Task: estimate the DFT-HSE06 result for a neutral N interstitial in Ag7Al in P-1 (24-atom cell, Ag-rich) (remark: doubtful: it includes the strain energy of another functional's geometry).
Answer: defect formation enthalpy ΔHf 2.35 eV

Task: estimate the rVV10 result for a sheet of Ca2CdI6 in C2/m (2 layers).
Answer: calculated band gap 2.41 eV

Task: estimate the DFT-HSE06 result for the (010) surface plane of BiLuO4 in C2/c (5.5 Å slab).
Answer: calculated band gap 2.75 eV

Task: estimate the DFT-r2SCAN result for Si substituting for Al (next to 3 C) in Al8C3N4 in R-3m (3.12% Si doping).
Answer: unit-cell parameter a 3.206 Å, lattice parameter c 55.17 Å, ⟨d⟩ from the doped site to its 3 NNs 1.831 Å and volumetric strain based on volume per atom -0.795 %

Task: estimate the MACE-MPA-0 (machine-learned potential) result for Ta substituting for Sr in Ca2Pt9Sr in R-3m (substituted fraction x = 1/4).
Answer: substitutional energy 2.27 eV

Q: What does DFT-PBEsol give for the (11-20) surface of LaAu2AgAl2 in P-3m1 (11.0 Å film)?
A: The work function φ is 4.08 eV.

Task: estimate the r²SCAN+rVV10 result for Re substituting for Si (site 1 of 2) in silicon dioxide in C2/c (substituted fraction x = 1/18).
Answer: total spin moment ms of the cell 1 μB and maximum atom-resolved spin moment 0.517 μB

Task: estimate the DFT-PBEsol result for the (11-20) surface of RbLi2SbBr6 in R-3 (10.3 Å film).
Answer: ionization potential 6.46 eV

Q: What does PET-MAD-S 1.6 (machine-learned potential) give for SnPbCd8Se2Te8 in Cmmm?
A: The GH is 24.45 GPa, the modulus of elasticity (Hill average) is 62.96 GPa, the maximum zone-centre vibrational frequency of the computational cell is 125.4 1/cm, the energy relative to the composition-weighted average of SnCd4SeTe4 and PbCd4SeTe4 in their I4/mmm forms is 0.086 meV/atom, the Hill-averaged Poisson ratio is 0.288 and the vL (polycrystal) is 3.403 km s⁻¹.

Q: What does DFT-PBEsol give for the (100) surface plane of BFeSr in P4/nmm (7.4 Å slab)?
A: The nearest-neighbor distance averaged over all atoms is 2.240 Å, the distance between the top and bottom atomic planes of the slab is 5.744 Å and the closest atom–atom distance is 1.907 Å.

Task: estimate the DFT-r2SCAN result for the (010) surface plane of CaCuTe3Y in P21/m (8.4 Å slab).
Answer: calculated min. direct gap 1.621 eV

Q: What does DFT-HSE06 give for Cu3Ir2 in R-3m?
A: The calculated band gap is 0.00 eV.